Calculated properties

DFT (r2SCAN) predicts that Ca4Al2Sb2Se3 in #166 has a formation energy of -1.5 eV per atom.
hybrid DFT (HSE06) predicts that Ba2RhNbO6 in #225 has a formation energy of -2.5 eV per atom.